{"formula": "the reaction RhCl(CO)* → Rh(CO)* + Cl* on Rh(100)", "xc": "r²SCAN+rVV10//rev-vdW-DF2", "remark": "this method puts whole depositions too far uphill", "ΔEr (each adsorbed species calculated separately) [eV]": -0.12}